Task: estimate the r²SCAN result for a F-for-O substitution adjacent to an O-site vacancy in zircon (ZrSiO4) (ground-state structure at each charge state q) (remark: not checked against measurements).
Answer: (3+/1+) level relative to the valence band maximum 2.41 eV, ∂(ε(+3/+1) − E_VBM)/∂P -24 meV/GPa and pressure coefficient of the (+3/+1) transition level relative to the conduction band, as depth below the CBM 52 meV/GPa

Q: What does dielectric-dependent range-separated hybrid r2SCAN give for Cl on N's site beside Cl on N's site in free-standing monolayer h-BN (remark: the same atoms are lower as another defect; an unsure charge correction; such values missed their lab check)?
A: The (2+/1+) level relative to the valence band maximum is 0.81 eV and the CTL (+2/+1) w.r.t. vacuum is -7.04 eV.

Task: estimate the rev-vdW-DF2 result for Ni substituting for Mo adjacent to V_S in free-standing monolayer 2H-MoS2 (remark: such values missed their lab check).
Answer: (1-/2-) level relative to the valence band maximum 2.47 eV, (1-/2-) level's depth below the conduction band minimum -0.74 eV and CTL (-1/-2) w.r.t. vacuum -3.69 eV

Q: What does DD-RSH-CAM give for vanadium (V, which isn't a vacancy) on Al's site in CuAu-ordered GaAlAs2 (space group P-4m2) (an ordered alloy) (remark: less sure for a partly filled d or f shell; this method missed its lab check)?
A: The (0/1-) level relative to the valence band maximum is 1.32 eV and the (0/1-) level's depth below the conduction band minimum is 0.69 eV.

Task: estimate the HISS result for a Mg-for-Al substitution adjacent to an Al-site vacancy in Al1 N1 (net spin moment: 3 μB for charge -1, 2 μB for charge -2) (remark: the spin is unsure; the pair isn't bound at some charges; this method missed its lab check).
Answer: (1-/2-) level relative to the valence band maximum 2.76 eV and (1-/2-) level's depth below the conduction band minimum 3.86 eV

Q: What does DD-PBE0 on r2SCAN geometries give for an extra Ge atom in amorphous AlN (mean over cells' lowest sites) (remark: not checked against measurements; a learned potential made the glass; a charge between them is left out, as it didn't stay on the guest)?
A: The (4+/2+) level relative to the valence band maximum is 0.93 eV.

Task: estimate the HSE06 + a hydrogenic model with r2SCAN's band mass result for Li in an interstitial position in cubic ordered Ga0.75Al0.25P (space group P-43m) (alloy with ordered site occupancies) (remark: a lower state may be missing; this method missed its lab check).
Answer: (1+/0) level relative to the valence band maximum 2.25 eV and (1+/0) level's depth below the conduction band minimum 0.04 eV

Task: estimate the HSE06 result for interstitial Pd in alpha-TeO2 (space group P41212) (remark: a lower state may be missing; less sure for a partly filled d or f shell; a charge may not be stable; the host's gap may be too narrow; this method missed its lab check).
Answer: (4+/2+) level relative to the valence band maximum 0.19 eV and (4+/2+) level's depth below the conduction band minimum 4.01 eV